orthorhombic TiNiSi [#62], uniaxial strain ∥ [100]: +2%
functional: WC
density of states within about 0.4 eV of the Fermi level: 0.539 states/eV per atom

CuGeSiP3 [#1], Cm-ordered, unlike-pair fraction 71%
functional: SOGGA11
density of states within about 0.4 eV of the Fermi level: 0.137 states/eV per atom

Fe2Rh8Zn2SnPb3 [#139], uniaxial strain ∥ [001]: +1.6%
functional: HSE12s
remark: doubtful: the run may have ended in a false, metastable or unconverged electronic or spin state
density of states within about 0.4 eV of the Fermi level: 0.293 states/eV per atom
spin polarisation near the Fermi level: -27.03 %
largest spin moment on one atom: 3.806 μB

ordered Ta0.25Nb0.75PtSi [#6]
functional: LDA
density of states within about 0.4 eV of the Fermi level: 0.564 states/eV per atom

CoRu5Sn6 intermetallic [#12]
functional: r2SCAN+rVV10
density of states within about 0.4 eV of the Fermi level: 0.636 states/eV per atom
spin polarisation near the Fermi level: -32.92 %
largest spin moment on one atom: 1.903 μB

ordered Si1.5Sn0.5C [#156]
functional: r2SCAN
density of states within about 0.4 eV of the Fermi level: 0.106 states/eV per atom

iron ruthenium silicide (Fe3Ru4Si) [#139]
functional: HSE06
density of states within about 0.4 eV of the Fermi level: 0.520 states/eV per atom
largest spin moment on one atom: 3.606 μB

NiRuAl3 intermetallic [#107]
functional: HSE06
density of states within about 0.4 eV of the Fermi level: 0.224 states/eV per atom